Simulation summary

HgZn₄STe₄(112̄0) slab [#160], 8.5 Å film by HISS+SOC => computed lowest direct bandgap 2.373 eV
ordered Si₀.₁₂₅Ge₀.₈₇₅N₂ [#148] by DFT-r2SCAN => SiN₂–GeN₂ mixing energy (Pa3̄ endmembers as reference) 7.790 meV atom⁻¹
Cs₂CuBrCl₆ [#139] by DFT-r2SCAN => unit-cell parameter a 7.588 Å, c lattice constant 10.65 Å, volumetric mass density 3.370 g/cc, average nearest-neighbor distance 2.572 Å, separation of the closest pair of atoms 2.188 Å
intermetallic BaIrNiCu [#160], Ag_Ir center, 1 in 8 by MACE-MPA-0 (machine-learned potential) => substitution energy 0.4 eV
YLuCl2F4 [I4/mmm] by DFT-PBEsol (remark: doubtful) => hole effective mass (harmonic mean over directions) 2.200 m_e
rhombohedral BiFeO₃, B_Fe center, 1 in 8 by DFT-r2SCAN => unit-cell parameter a 5.535 Å, c lattice constant 14.16 Å, average bond length at the dopant site (6 nearest neighbors) 2.175 Å, volume change per atom 0.516 %
Li₂SiO₃ [#36] by revTPSS (remark: doubtful: it includes the strain energy of another functional's geometry) => enthalpy of formation -2.6 eV atom⁻¹; vs observed: formation enthalpy = -1649.5 kJ/mol (single crystal, 298.15 K)
intermetallic IrCo₈Ni₃ [#156] by DFT-r2SCAN => unit-cell parameter a 2.526 Å, c lattice constant 24.18 Å
InBi₄Se₇ (indium bismuth selenide) [#164] by HSE06+D3(BJ) (remark: doubtful: the average over energy may be far from the value at the Fermi level itself, and can even change the other way) => DOS within ~0.4 eV of E_F 0.229 states/eV per atom
Ag₂S₃ (silver sulfide) [#43], (010) surface plane, 12.3 Å film by DFT-HSE06 => computed lowest direct bandgap 2.511 eV
intermetallic IrNi₃(110) slab [#123], 11.0 Å film by HISS (remark: doubtful: the cells may be in different spin or electronic states, so their differences needn't come from the stated change) => DOS within ~0.2 eV of E_F 0.225 states/eV per atom, spin polarization around the Fermi energy -3.40 %, largest local spin magnetic moment μ_spin 1.343 μ_B
Ag₂HgGeS₃Se [#8], Ga_Hg center, 1 in 4 by DFT-HSE06 (remark: doubtful) => substitution energy -0.1 eV